DFT results

| crystal | system | theory | remark | ΔG of the reactant complex vs. separated reactants (25 °C) [kJ/mol] | G_rel of the 1st TS (forming Ti–O bond, 25 °C, zero at separated reactants) [kJ/mol] | Gibbs free energy of the intermediate (bond intact, new non-water ligand on the metal) relative to the separated reactants at 25 °C [kJ/mol] | ΔG_TS2 relative to the free reactants (Ti-N breaking, T = 25 °C) [kJ/mol] | product-complex free energy at 25 °C, referenced to the free reactants [kJ/mol] |
|---|---|---|---|---|---|---|---|---|
| the aqueous cleavage of the Ti-N bond of TiF3-NH2 (a cluster model of the oxidised surface of a nitride of Ti) by HO2⁻ (keeping its O-O bond) | 3 further explicit waters, etchant at 1 mol/L, a path on which the metal first binds the new group | r2SCAN-D4/SMD//B3LYP-D4 | this method missed its lab check; includes the metal's uptake of water; the metal may hold too few waters | -146.2 | -116.8 | -140.2 | -115.0 | -185.0 |